Simulation summary

4-layer stack of BN in Ab Ca Ab Bc stacking, site order: bottom to top, uppercase = anion by HSE06 on r2SCAN+rVV10 geometries (remark: not checked against measurements) → fraction of the CBM state localized on layer 1 from the bottom 6 %, fraction of the CBM state localized on layer 2 from the bottom 22 %, fraction of the CBM state localized on layer 3 from the bottom 39 %, fraction of the CBM state localized on layer 4 from the bottom 33 %
AbA BcB AbA BcB polytype of 4-layer MoS2, site order: bottom to top, uppercase = anion by r2SCAN+rVV10 (remark: not checked against measurements) → fraction of the CBM state localized on layer 1 from the bottom 0.00 %, fraction of the CBM state localized on layer 2 from the bottom 0.00 %, fraction of the CBM state localized on layer 3 from the bottom 100 %, fraction of the CBM state localized on layer 4 from the bottom 0.00 %
a 4-layer stack of H-MoTe2 in AbA BcB CaC BcB stacking, sites lettered from the bottom, anions in capitals by r2SCAN+rVV10 (remark: not checked against measurements) → fraction of the CBM state localized on layer 1 from the bottom 28 %, fraction of the CBM state localized on layer 2 from the bottom 40 %, fraction of the CBM state localized on layer 3 from the bottom 22 %, fraction of the CBM state localized on layer 4 from the bottom 10 %